According to OFR2, a neutral V_Al center (site 2 of 4) in trigonal In3GaAl4N8 (P3m1, no. 156) (48-atom supercell, elemental reference states) (remark: doubtful: it includes the strain energy of another functional's geometry) has a defect formation enthalpy ΔHf of 8.19 eV.